Calculated properties

| Compound | Space group | System | Method | net spin moment at charge +2 [μ_B] | net spin moment at charge 0 [μ_B] |
|---|---|---|---|---|---|
| wurtzite ZnO | P63mc | O vacancy | HSE06 hybrid DFT | 0 | 0 |